DFT results

SnC [P63mc, No. 186], neutral Sn vacancy (site 1 of 2), 32 atoms per supercell by r2SCAN meta-GGA => net μ_spin per cell 2.001 μB, maximum spin magnetic moment on a single atom 0.412 μB
CdMnS2 [R3m, No. 160], neutral Cd vacancy, 28 atoms per supercell by DFT (PBEsol) => net μ_spin per cell 33 μB, maximum spin magnetic moment on a single atom 3.948 μB
CsNbWO6 [Imma, No. 74], neutral W vacancy, 36 atoms per supercell by DFT (PBE) => net μ_spin per cell 6.002 μB, maximum spin magnetic moment on a single atom 0.606 μB
ordered Sc0.5Al0.5N [Cm, No. 8], Cd-on-Al substitution, in-plane biaxial strain of +1.5%, (10-10) orientation (pseudocubic {211}), 1-in-9 substitution by DFT (PBEsol) => net μ_spin per cell 0.999 μB, maximum spin magnetic moment on a single atom 0.152 μB
InTeI, Sb-on-Te substitution in a sheet, x_Sb = 12.5% by DFT (PBE) (remark: doubtful) => net μ_spin per cell 1 μB
HfTiO4 [I-4m2], Nb substituting for Ti, 1 in 5 by PBE+U => net μ_spin per cell 1 μB, maximum spin magnetic moment on a single atom 0.240 μB
Li2Se [Immm, No. 71], Zn-on-Li substitution, doped with 12.5% zinc and biaxially strained by +0.5% in the (110) plane by r²SCAN+D3(BJ) (remark: doubtful: the moment doesn't fit the electron count, so bands are partly filled on this k-mesh) => net μ_spin per cell 0.765 μB, maximum spin magnetic moment on a single atom 0.205 μB
cubic AlAs, neutral As vacancy, 32 atoms per supercell by DFT (PBE) (remark: doubtful) => net μ_spin per cell 0.336 μB, maximum spin magnetic moment on a single atom 0.019 μB
ordered Ge1.5Si1.5N4 [Imm2, No. 44], B-on-Si substitution (4-fold site), site fraction 1/6 by revTPSS (remark: doubtful: the moment doesn't fit the electron count, so bands are partly filled on this k-mesh) => net μ_spin per cell 0.502 μB, maximum spin magnetic moment on a single atom 0.043 μB
BaTiO3 [Pm-3m, No. 221], vanadium-on-Ti substitution, x_V = 25% by WC => net μ_spin per cell 0.906 μB, maximum spin magnetic moment on a single atom 0.690 μB
In2Al2P3As [P1], neutral As vacancy, under +0.5% of biaxial strain in the (001) plane (on the ordered crystal's own axes), 32-atom cell by PBEsol+D3(BJ) => net μ_spin per cell 0.979 μB, maximum spin magnetic moment on a single atom 0.254 μB
Sc2GaAlO6 [R3, No. 146], neutral Sc vacancy (site 1 of 2), 40 atoms per supercell by DFT (PBEsol) => net μ_spin per cell 3 μB, maximum spin magnetic moment on a single atom 0.394 μB
4H-ZnS, neutral Zn vacancy (site 2 of 2), (0001)-oriented, in-plane biaxial strain of +1.6%, supercell size 32 atoms by PBE+D2 (remark: doubtful: the moment doesn't fit the electron count, so bands are partly filled on this k-mesh) => net μ_spin per cell 0.590 μB, maximum spin magnetic moment on a single atom 0.093 μB
SbNiO3 [R3, No. 146], neutral Sb vacancy (site 2 of 2), 40 atoms per supercell by DFT (PBE) (remark: doubtful) => net μ_spin per cell 0.398 μB, maximum spin magnetic moment on a single atom 1.453 μB
ScAl2N3 [P3m1, No. 156], neutral N vacancy (next to 1 Al and 3 Sc), 24 atoms per supercell by DFT (PBE) (remark: doubtful: the moment doesn't fit the electron count, so bands are partly filled on this k-mesh) => net μ_spin per cell 0.875 μB, maximum spin magnetic moment on a single atom 0.070 μB
GaAl3As2SbP [Pm, No. 6], neutral As self-interstitial, 32 atoms per supercell by PBE0 (remark: doubtful) => net μ_spin per cell 0.000 μB, maximum spin magnetic moment on a single atom 0.000 μB